Computed values

Crystal; Symmetry; Case; Theory; Remark; Result
BiSeO; I4/mmm; -; HSE06; -; theoretical band gap 1.04 eV
Al5P2Sb2As; P1; -; r2SCAN; doubtful; electron effective mass 0.33 m_e
Sc2MgZn; P4/mmm; on the lattice of Sc2AgZn; r2SCAN; -; "mean distance to the nearest neighbour 2.882 Å; mean distance from the Mg site to its 8 nearest neighbours 3.003 Å"
MgCd3Te4; P3m1; on the lattice of MgZn3Te4; B3PW91; -; theoretical smallest direct gap 2.629 eV
Ba2RuRhSi2; P-4m2; -; PET-MAD-S 1.6 (machine-learned potential); -; lowest optical phonon at the zone centre (negative if imaginary) 69.98 cm⁻¹
TiNi4Ga; F-43m; -; r2SCAN; -; formation energy -0.32 eV/atom
Sn4Si3C; P3m1; +2.25% (0001) biaxial strain, out-of-plane dimension fixed; GFN1-xTB (tight binding); -; lowest optical phonon at the zone centre (negative if imaginary) -26.21 cm⁻¹
AlGaTe3; Cc; -; HSE06; -; "shortest distance from Te to its first shell of neighbours 2.552 Å; longest distance from Te to its first shell of neighbours 2.686 Å"
Pd2Si3; P63/mmc; uniaxial [0001] strain of +2.4%, laterally clamped; rev-vdW-DF2; -; "density of states within about 0.2 eV of the Fermi level 0.317 states/eV per atom; energy relative to the unstrained cell 6.741 meV/atom; uniaxial stress, positive in tension 5.286 GPa"
OsCu5; Cmmm; -; HSE06; -; "shear modulus (Hill average) 56.42 GPa; Young's modulus (Hill average) 151.9 GPa; Poisson's ratio (Hill average) 0.346; longitudinal speed of sound in a polycrystal 4.580 km/s; transverse speed of sound in a polycrystal 2.220 km/s; elastic Debye temperature 321.9 K"
AlInB2PAs3; Cm; -; HSE06; -; formation energy -0.04 eV/atom
Sr2Rh; Fm-3m; -; r2SCAN; -; "elastic constant C44 5.20 GPa; Poisson's ratio (Hill average) 0.334"